Simulation summary

crystal; case; theory; remark; result
corundum aluminum(III) oxide; interstitial chlorine diffusion, 1+ charge state; CCSD(T) embedded in RPA+; this method missed its lab check; migration energy for three-dimensional diffusion 1.72 eV
anatase titanium(IV) oxide; interstitial silver diffusion, 2+ charge state, unpaired electrons: 1; r2SCAN; -; migration barrier in all three dimensions 0.98 eV
gallium(III) antimonide (GaSb); interstitial argon diffusion, neutral charge state; r2SCAN; -; migration energy for three-dimensional diffusion 1.27 eV
rhombohedral yttrium oxide fluoride; hafnium–vacancy pair moving on the yttrium sublattice, 2- charge state; HSE06; -; "E_mig within the (0 0 1) plane 3.00 eV; max. E_TS over solute jumps 2.96 eV"